BiSb3PO4Cl (space group Cm) was studied in DFT-PBE, where its mean distance from Bi to its 3 nearest neighbours equals 2.603 Å and its mean distance from Sb to its 3 nearest neighbours equals 2.185 Å.